Formula, Space group, System, Method, Remark, Result
Mn3Co2(001) surface, No. 15, 11.7 Å film, DFT-PBEsol, doubtful, theoretical VBM–CBM gap 0.0 eV
Fe3Si4(010) surface, No. 12, 5.4 Å film, SevenNet-l3i5 (machine-learned potential), -, surface energy γ 2.2 J/m^2
Ag2HgSnTe4, No. 121, -, DFT-PBEsol, -, theoretical highest occupied to lowest unoccupied eigenvalue gap 0.000 eV
ZrRuCoGa, No. 216, "Mn incorporated on the Co sublattice, 12.5% Mn", DFT-r2SCAN, doubtful, "a-axis length 6.175 Å; ⟨d_NN⟩ (dopant site, 8-fold coordination) 2.731 Å; relative variation of the volume per atom 1.595 %"
Bi4Sb2Se4Te5, Cm, "sheet, 1 layer", DFT (LDA), doubtful, IP 5.3 eV
TiIrRhIn, No. 119, "Sn incorporated on the In sublattice, 1 in 8", SCAN+rVV10, -, electronic density of states near the Fermi level (within about 0.4 eV) 0.320 states/eV per atom
Sc3Fe8Ga, No. 8, "Os incorporated on the Fe sublattice (site 1 of 4), 1 in 24", DFT-PBEsol, doubtful: it relaxed to a cell whose proportions differ from the given one's by over 8%, energy of substitution 0.1 eV
SrAg3Ga2(100) surface, No. 12, 14.8 Å film, DFT-HSE06, doubtful: it includes the strain energy of another functional's geometry, surface energy γ 0.7 J/m^2
Zr6Ru5Pd, No. 12, "Hf incorporated on the Zr sublattice (14-fold site), 1 in 12", optB86b-vdW, -, electronic density of states near the Fermi level (within about 0.4 eV) 0.579 states/eV per atom
ScAl5N6, No. 115, "neutral N monovacancy (site 2 of 3), 48-atom cell, from the pure elements", PET-OMat-S+D3(BJ) (machine-learned potential), -, defect formation enthalpy ΔH_f 4.4 eV
YTlGeBr6, No. 149, -, DFT-r2SCAN, -, theoretical minimum vertical band gap 3.720 eV
AgInSe2, Pna21, "(100) surface, 14.6 Å film", rMS-RPBEl, -, IP 5.4 eV